| Compound | Space group | System | Functional | Remark | Result |
|---|---|---|---|---|---|
| cubic YAuAgIn | #216 | (110) facet, slab thickness = 4.9 Å | TM | doubtful: it includes the strain energy of another functional's geometry | surface energy 1.3 J/m² |
| tetragonal Sr₂Ir₄ZnSn₃ | #115 | neutral tin vacancy (V_Sn) (4-fold site), vs. pure elements, 30 atoms/cell | DFT-HSE06 | doubtful: it includes the strain energy of another functional's geometry | defect formation energy 3.2 eV |